Calculated properties

formula & space group & system & functional & remark & surface formation energy [J/m²] \\
\hline
TlCu4S3 & P4/mmm & (103) surface & DFT-r2SCAN & perhaps lowered by a distortion & 0.23 \\
lanthanum zinc palladium oxide (La₂ZnPdO₆) & P2₁/c & (010) face & DFT-r2SCAN & - & 1.40 \\
Ta-V compound Ta₅V & Cmmm & (010) face & DFT-PBEsol & - & 2.53 \\
A15 Ta₃Au (100) surface & - & - & DFT-r2SCAN & - & 2.57 \\
LaNiIn4 & Cmcm & (010) surface, no spin & DFT-r2SCAN & - & 0.88 \\
La6ZrO12 & R-3 & (10-11) surface & DFT-r2SCAN & - & 0.59 \\
FeSn₂ (iron distannide) & P6₂22 & (202̄1) face & DFT-r2SCAN & - & 0.67 \\
brownmillerite-type C2A (310) surface & - & - & DFT-r2SCAN & may be polar & 1.64 \\